Simulation summary

Crystal, Space group, Case, Theory, DOS near E_F (about ±0.2 eV) [states/eV per atom], ΔE vs. the undeformed cell [meV per atom], Mean in-plane stress (negative in compression) [GPa]
In2NAs, P3m1, +0.5% biaxial strain in the (0001) plane, GGA-PBE, 0.200, 0.334, 0.588